With r2SCAN+rVV10, we obtain for the etch step *HfF4 + HF(g) → *HfF4-F + H (on 1 O) (HF splitting its H-F bond) on HfO2(-111) (monoclinic, fluorinated surface, 18.3 F/nm²) (seven-coordinate hafnium site, initial bond distances 1.96, 1.98, 2.22 Å to oxygen and 2.01, 2.05, 2.14, 2.34 Å to fluorine, 1.31 nm² cell) (remark: the surface is metastable, as it has a lower form) a zero-point correction to the activation barrier (from the adsorbed state) of -0.03 eV, a zero-point correction to the transition-state energy (relative to the separated reactants) of 0.06 eV, a zero-point correction to the adsorption energy before reaction of 0.08 eV and a zero-point correction to the reaction energy (from the separated reactants to the product) of 0.11 eV.
With binary-encounter-Bethe (BEB) theory on G0W0 levels//ωB97X-D3(BJ), we obtain for gaseous Se(NH2)(OtBu) (name: amido(tert-butoxo)selenium) (remark: not checked against measurements) a total electron-impact ionization cross section at 10 eV of 0.332 Å², a total electron-impact ionization cross section at 12 eV of 1.12 Å², a total electron-impact ionization cross section at 15 eV of 3.15 Å², a total electron-impact ionization cross section at 20 eV of 7.60 Å², a total electron-impact ionization cross section at 30 eV of 14.1 Å² and a total electron-impact ionization cross section at 50 eV of 19.3 Å².
With r2SCAN+rVV10, we obtain for the reaction Pb (adatom) + As (top layer) → Pb (top layer) + As (adatom) (incorporation of an adatom) on clean Si(001)-(2×1) surface with As as the topmost atomic layer (2.36 nm² supercell) (remark: not checked against measurements) an incorporation energy (negative if favourable) of 1.17 eV.
With r²SCAN, we obtain for intergranular diffusion of Ge along the Σ5 (310)[001] symmetrical tilt boundary in fcc Rh (remark: this method missed its lab check) a migration barrier of the pair of substitutional Ge and a vacancy on Rh sites (along [001]) of 0.98 eV and a migration barrier of the pair of substitutional Ge and a vacancy on Rh sites (along [1-30]) of 1.04 eV.
With RPBE//rev-vdW-DF2, we obtain for CH3C(CH2)OH adsorbed on the W (110) facet (remark: the same calculation in rev-vdW-DF2 missed its lab check on binding energies) a harmonic free energy of adsorption at 10 Pa (200 °C) of 0.47 eV, a harmonic free energy of adsorption at 10 Pa (300 °C) of 0.76 eV and a harmonic free energy of adsorption at 10 Pa (400 °C) of 1.04 eV.
Calculations on gaseous AlMe2(hmds) (name: (bis(trimethylsilyl)amido)dimethylaluminium) with ωB97M-V//ωB97X-D3(BJ) (remark: not checked against measurements; the ion is at best metastable) yield an adiabatic electron affinity of -0.15 eV and an anion vertical detachment energy of 0.95 eV.
With harmonic transition-state theory on RPBE//rev-vdW-DF2, we obtain for the reaction SiI2CH3* → CH3* + SiI2* on Si/Ti-terminated Ti5Si3(0001) (remark: the program warned about an electronic state) a log10 of the forward rate constant in s⁻¹ (200 °C) of -2.9, a log10 of the forward rate constant in s⁻¹ (300 °C) of 0.0, a log10 of the forward rate constant in s⁻¹ (400 °C) of 2.0 and a log10 of the backward rate constant in s⁻¹ (300 °C, per site at unit coverages) of -3.5.
Calculations on the Sn(Ga)–V(As) center in AsGa (charge +1, spin 1/2, about Cs symmetry, nucleus: Ga with 4 As at 2.45 to 2.46 Å, 7.85 Å from the atom with the most spin) with HSE (remark: this charge is never the stable one; the isotropic part lacks core polarization) yield an isotropic ⁶⁹Ga hyperfine coupling a of 95.0 MHz and an axial ⁶⁹Ga hyperfine coupling b (A∥ = a + 2b) of 5.87 MHz.
Calculations on an O atom (neighbours Ga at 1.83 Å (which has 4 O), Ga at 1.87 Å (5 O), Ga at 1.97 Å (6 O)) in amorphous phase of In-Ga-Zn-O with 1:4:1 cation stoichiometry (quenched sample no. 2, free of defects, convolved with a 1 eV broadening function, energies calibrated on the observed peak of ZnO) with r2SCAN with half a core hole (remark: such values missed their lab check; a learned potential made the glass) yield an onset of the O K-edge absorption (where the cross-section reaches 0.25 Mb) of 532.99 eV, a centroid of the O K-edge absorption (over 528 to 548 eV) of 539.45 eV, a peak energy of the O K-edge absorption (1st of 3 peaks) of 534.6 eV, a peak energy of the O K-edge absorption (2nd of 3 peaks) of 540.5 eV and a peak energy of the O K-edge absorption (3rd of 3 peaks) of 544.0 eV.
Calculations on a bilayer of H-MoSeTe (Te-Mo-Se from the bottom) on H-MoSeTe (Se-Mo-Te from the bottom) in AbA BaB stacking (site letters run upward through the stack, cations lowercase and anions uppercase) with r2SCAN+rVV10 (remark: not checked against measurements) yield an interlayer spacing between the facing atomic planes of 3.587 Å, an interlayer shear mode of rigid layers of 17.6 cm-1 and an interlayer breathing mode of rigid layers of 26.4 cm-1.
Calculations on a Cl atom (in Cl3Nb; bonded to Nb; accepting an H bond from O; Cl-Nb 2.37 Å) of the adsorbed product of the step O-H* + O-NbCl4* → (O)2NbCl3* + HCl (earlier: NbCl5 binds at O-H and loses Cl as HCl) on amorphous SiO2 with 4.1 OH groups/nm² (coverage 0.69 × 10¹⁴ cm⁻²) with HSE06 ΔSCF on r2SCAN+rVV10 geometries (remark: not checked against measurements; one small patch, and a learned potential made the glass; the surface is metastable, as it has a lower form; the product may have lower forms) yield a core-level Cl 2p3/2 binding-energy shift (relative to Cl bonded to Nb in gaseous NbCl5, a mean over 5 such atoms) of -1.09 eV.
With r²SCAN, we obtain for Ni migration by the interstitial mechanism in IrSi (space group Pnma) (axes b < a < c) a Bader charge of Ni (in the lowest state) of -0.62 e, a magnetic moment of Ni (in the lowest state) of 0 μB, a relaxation volume (in the lowest state) of 9.8 Å³, a shortest Ni-Si distance (in the lowest state) of 2.16 Å and a shortest Ni-Ir distance (in the lowest state) of 2.54 Å.